Crystal	Case	Theory	Remark	Result
SiMe3(NHSiMe3) adsorbed on GaN(0001), with NH2 on three in four of the top Ga atoms and NH3 on the rest	molecular adsorption, coverage 0.95 nm⁻²	r2SCAN+rVV10	not checked against measurements; the slab has an unscreened polarization field	adsorption energy (negative if bound) -0.60 eV
a single Mn adatom at a B step (with a triangular microfacet) of Os(0001)	-	transition-state theory on PBEsol with r2SCAN+rVV10's prefactor	the same calculation in r2SCAN+rVV10 missed its lab check on barriers	rate per path of hopping along the step's foot (25 °C) 660000 s⁻¹; rate per path of hopping along the step's foot (100 °C) 1.2e+07 s⁻¹; rate per path of hopping along the step's foot (250 °C) 3.4e+08 s⁻¹; rate per path of hopping along the step's foot (400 °C) 2.2e+09 s⁻¹